First-principles data

compound; symmetry; case; method; remark; result; experiment
Rb4HClBr2; P2/m; -; PBEsol+D3(BJ); -; "mean electronic relative permittivity 2.576; long-wavelength refractive index (mean over directions) 1.605"; -
orthorhombic ZrBa₆Se₅S₃; Fmm2, no. 42; -; PBEsol; -; "mean electronic relative permittivity 5.350; long-wavelength refractive index (mean over directions) 2.313"; -
monoclinic Sn₂AgYS₄; P2/m, no. 10; -2% uniaxial deformation along [001]; r2SCAN; doubtful; "mean electronic relative permittivity 10.95; long-wavelength refractive index (mean over directions) 3.309"; -
Na4HgSb2; R-3m; -; PBEsol; doubtful; "mean electronic relative permittivity 7.511; long-wavelength refractive index (mean over directions) 2.741"; -
Sr2LuPO6; Fm-3m; -; r²SCAN+D3(BJ)-ATM; -; "mean electronic relative permittivity 3.818; long-wavelength refractive index (mean over directions) 1.954; birefringence (extraordinary less ordinary index) 0.000"; -
tetragonal AlInNa₂S₄; I4̄, no. 82; -; PBEsol; -; "mean electronic relative permittivity 4.436; long-wavelength refractive index (mean over directions) 2.106; birefringence (extraordinary less ordinary index) 0.011"; -
tetragonal CaSr₂BaO₄; P4/mmm, no. 123; -; r2SCAN; -; "mean electronic relative permittivity 3.639; long-wavelength refractive index (mean over directions) 1.908; birefringence (extraordinary less ordinary index) 0.001"; -
tetragonal SnZn₂S₄; I4̄, no. 82; -; N12; -; "mean electronic relative permittivity 5.800; long-wavelength refractive index (mean over directions) 2.408"; -
rhombohedral Be₃HgS₃Se; R3m, no. 160; -1% uniaxial deformation along [112̄0]; PBEsol; doubtful; "mean electronic relative permittivity 6.634; long-wavelength refractive index (mean over directions) 2.576"; -
Mg2Si2PSbAs2; C2; +1.5% biaxial strain in the (001) plane; r2SCAN; doubtful; "mean electronic relative permittivity 9.317; long-wavelength refractive index (mean over directions) 3.052"; -
rhombohedral BiK₃F₆; R3, no. 146; -; r2SCAN; -; "mean electronic relative permittivity 2.111; long-wavelength refractive index (mean over directions) 1.453; birefringence (extraordinary less ordinary index) -0.017"; -
monoclinic Sr₅S₄Se; C2/m, no. 12; -; r2SCAN; -; "mean electronic relative permittivity 4.360; long-wavelength refractive index (mean over directions) 2.088"; -
anatase TiO₂; I4₁/amd, no. 141; applied [001]–[100] shear of +3%; r2SCAN; -; "mean electronic relative permittivity 6.016; long-wavelength refractive index (mean over directions) 2.453"; unstrained TiO2 (anatase, I41/amd): electronic permittivity = 6.25 (single crystal, from square of refractive index), refractive index = 2.55 (powder)
triclinic Bi₃RbCs₂Te₂SSe₃; P1, no. 1; -; PBEsol; doubtful; "mean electronic relative permittivity 9.879; long-wavelength refractive index (mean over directions) 3.143"; -
rhombohedral BiSbIn₂O₆; R3, no. 146; -; PBEsol; -; "mean electronic relative permittivity 5.722; long-wavelength refractive index (mean over directions) 2.392; birefringence (extraordinary less ordinary index) -0.111"; -
tetragonal RbLi₂PSe₄; I4̄2m, no. 121; -; r²SCAN+D4; -; "mean electronic relative permittivity 4.454; long-wavelength refractive index (mean over directions) 2.111"; -